Crystal  Space group  Case  Theory  P–Ge distance to the 4 nearest Ge neighbors [Å]  k_stretch(P–Ge) for the 4 nearest Ge atoms [eV/Å²]
zinc blende Ge0.5Si0.5  F-43m, No. 216  Si-site P (P(Si)), ordered model, charge +1  r²SCAN  2.42  5.3